First-principles data

formula; space group; method; result
Ga2CoLa8; C2/m, No. 12; r²SCAN; "number of electrons in occupied 5d states per La atom 2.3; occupied La 5d band centre relative to EF -1.29 eV; number of electrons in occupied 4f states per La atom 0.1; occupied La 4f band centre relative to EF -0.91 eV; number of electrons in occupied 3d states per Co atom 7.8; occupied Co 3d band centre relative to EF -1.94 eV"
C13H11ClN2O7; P-1; r2SCAN+rVV10; "number of electrons in occupied 2p states per N atom 2.4; normalized first moment of the occupied N 2p projected density of states about the VBM -6.51 eV; number of electrons in occupied 3p states per Cl atom 1.4; normalized first moment of the occupied Cl 3p projected density of states about the VBM -6.97 eV"
YSc2Zr; Amm2; r²SCAN; "number of electrons in occupied 4d states per Y atom 2.3; occupied Y 4d band centre relative to EF -1.01 eV; number of electrons in occupied 3d states per Sc atom 1.8; occupied Sc 3d band centre relative to EF -0.82 eV; number of electrons in occupied 4d states per Zr atom 3.1; occupied Zr 4d band centre relative to EF -0.94 eV"
RhHfSc2; Cmcm, No. 63; r²SCAN; "number of electrons in occupied 3d states per Sc atom 1.8; occupied Sc 3d band centre relative to EF -1.60 eV; number of electrons in occupied 5d states per Hf atom 3.0; occupied Hf 5d band centre relative to EF -1.67 eV; number of electrons in occupied 4d states per Rh atom 8.4; occupied Rh 4d band centre relative to EF -3.12 eV"